Computed values

compound	symmetry	case	functional	result
hexagonal SrAuAs(11-20) slab	P-6m2	4.4-Å-thick slab	r²SCAN	computed band gap 0.6 eV
triclinic cobalt(II) hexafluoroantimonate	P-1	-	r2SCAN+rVV10	formation energy -2.5 eV/atom